DFT results

Compound & Symmetry & Method & E_form [eV per atom] \\
\hline
rhombohedral Li2MnF6 & #146 & r2SCAN+U & -2.9 \\
monoclinic SnGeO4 & #13 & r²SCAN & -1.8 \\
NaLa3In2Se8 & I-42d & r²SCAN & -1.6 \\
orthorhombic KVTeO6 & #46 & r2SCAN+U & -1.9 \\
orthorhombic LaNdZr2O7 & #74 & r²SCAN & -3.8 \\
hexagonal Y2AgGe3 & #187 & r²SCAN & -0.6 \\
rhombohedral MgSc5O8 & #166 & r²SCAN & -3.5 \\
Sc4Pd3AuHg4 & P4mm & r²SCAN & -0.7 \\
rhombohedral Li5Nb5Rh5Tl2In3 & #160 & r2SCAN+rVV10 & -0.4 \\
hexagonal Ga & #194 & r²SCAN & 0.1 \\
orthorhombic MgAl3ON3 & #31 & HSE & -1.7 \\
ZrMo6O20 & P-1 & rev-vdW-DF2 & -2.2 \\